Simulation summary

## HfZr5Si4 (P4/m)
the Boltzmann equation for a metal (r2SCAN, scaled by Ziman's formula, with PBEsol's spin-orbit correction) results
resistivity due to phonon scattering at 77 K, calculated with Ziman's formula: 4.94 uOhm cm

## Sc3SnB (Pm-3m)
the Boltzmann equation for a metal (r2SCAN, scaled by Ziman's formula, with PBEsol's spin-orbit correction) results
resistivity due to phonon scattering at 77 K, calculated with Ziman's formula: 6.43 uOhm cm

## ScHf₄N₄ (I4/m)
the Boltzmann equation for a metal (r2SCAN, scaled by Ziman's formula, with PBEsol's spin-orbit correction) results
resistivity due to phonon scattering at 77 K, calculated with Ziman's formula: 3.48 uOhm cm

## Y₄Mg₃Sn (Im-3m), spin-orbit: if heavy
the Boltzmann equation for a metal (r2SCAN, scaled by Ziman's formula, with PBEsol's spin-orbit correction) results
resistivity due to phonon scattering at 77 K, calculated with Ziman's formula: 5.32 uOhm cm